{"formula": "OH-terminated amorphous Al2O3 (7.2 OH nm⁻²)", "case": "pinacolborane adsorbed, 1.11 nm² cell, gas at 10 Pa", "xc": "transition-state theory on HSE06-D3(BJ)//r²SCAN+rVV10", "remark": "not checked against measurements; includes a surface proton's move; one patch of a glass that a learned potential made; the slab has a lower form", "log10 of the fractional coverage of physisorbed or chemisorbed intact molecules in equilibrium with the gas at 250 °C, not counting reactions": -1.5}
{"formula": "gaseous PbMe2⁻", "case": "doublet, anion of: dimethyllead", "xc": "ωB97X-D3(BJ)", "centre-to-ligand Pb–C distance [Å]": 2.333, "angle between two Pb–C bonds [degrees]": 90}